First-principles data

1. monoclinic Hg₄Cd₃STe₆ (Cm): DFT-HSE06 calculated band gap 0.56 eV
2. rhombohedral titanium palladium nitride Ti₂PdN (112̄0) (R3̄m), 7.3 Å slab: DFT-HSE06 calculated band gap 0.00 eV
3. hexagonal Sc₂Co₃Ga intermetallic (P6₃/mmc), (101̄0) face, 4.3 Å slab: DFT-PBEsol calculated band gap 0.00 eV
4. tetragonal RuFe₂Al₃ intermetallic (P4/mmm), (110) face, 6.2 Å slab: HISS calculated band gap 0.00 eV
5. tetragonal Ti₄CuGa₅ intermetallic (P4/m), (110) face, 8.8 Å slab: DFT-r2SCAN calculated band gap 0.00 eV
6. monoclinic Sc₃Te₂Se₂ (110) (C2/m), 7.4 Å slab: DFT-HSE06 calculated band gap 0.00 eV
7. ZrRuAl (P-62m), (10-10) surface, 21.0 Å film: DFT-HSE06 calculated band gap 0.00 eV
8. rhombohedral potassium copper antimonide K₅CuSb₂ (101̄0) (R3̄m), 6.8 Å slab: HISS calculated band gap 0.00 eV
9. Sc2PAs (R-3m), (11-20) surface, 5.6 Å film: HISS calculated band gap 0.00 eV
10. trirutile-type Ta₂NiO₆ (001), 9.0 Å slab: PBEsol+DMFT calculated band gap 3.56 eV
11. hexagonal Hf₂IrAl₃ intermetallic (P6₃/mmc): N12 calculated band gap 0.00 eV
12. TiCuAl (P-6m2), (11-20) surface, 8.4 Å film: DFT-HSE06 calculated band gap 0.00 eV
13. cubic barium calcium ruthenium oxide Ba₂CaRuO₆ (110) (Fm3̄m), 5.9 Å slab: DFT-PBEsol (remark: not the ground state) calculated band gap 0.19 eV
14. rhombohedral GeBi₂Se₄ (R3m): DFT-HSE06 calculated band gap 0.46 eV
15. MgMnBi2S4Br2 (C2/m): HISS (remark: not the ground state) calculated band gap 2.82 eV
16. monoclinic InSb₃STe₅ (Cm): vdW-DF3-opt2 calculated band gap 0.25 eV
17. cubic ScZrRh₂ intermetallic (Fm3̄m), (110) face, 9.1 Å slab: DFT-PBEsol calculated band gap 0.00 eV
18. ZnInAsSe (R3m), (11-20) surface, 12.5 Å film: r2SCAN+SOC calculated band gap 1.34 eV
19. monoclinic Al₃In₂P₄Sb (010) (Cm), 6.1 Å slab: DFT-HSE06 calculated band gap 1.09 eV
20. monoclinic lithium gold sulfide LiAuS₂ (100) (C2/m), 13.4 Å slab: DFT-r2SCAN (remark: doubtful: two programs disagree under PBEsol) calculated band gap 0.67 eV
21. hexagonal CaYRh₄Sn₂ intermetallic (P6̄m2): DFT-r2SCAN calculated band gap 0.00 eV
22. rhombohedral rubidium gold tin silicide Rb₂Au₆SnSi (R3m): DFT (LDA) calculated band gap 0.00 eV
23. orthorhombic Ru₃Ir intermetallic (Pmmn), (100) face, 8.5 Å slab: DFT-PBEsol calculated band gap 0.00 eV
24. trigonal AuCuSn₂ intermetallic (P3̄m1), (101̄0) face, 11.0 Å slab: HSEsol calculated band gap 0.00 eV